DFT results

Q: What does SevenNet-l3i5 (machine-learned potential) give for Co2Ni2CuAl5 (space group P2/m, #10) (remark: without LO-TO splitting)?
A: The maximum zone-center phonon frequency (no LO-TO splitting) is 354 cm^-1.

Task: estimate the LDA result for Co4Rh (space group I4/m, #87) (pressurized to 16 GPa).
Answer: magnetic moment per atom 0.53 μB per atom

Q: What does r²SCAN give for Y2PtPd3 (space group R-3m, #166)?
A: The density is 10.28 g/cm3, the ⟨dNN⟩ is 2.848 Å, the lattice constant a is 5.376 Å, the c lattice constant is 13.39 Å and the average Pt-site bond length (6 nearest neighbors) is 2.719 Å.

Q: What does PBEsol give for HfIrSn (space group F-43m)?
A: The formation energy is -0.71 eV per atom.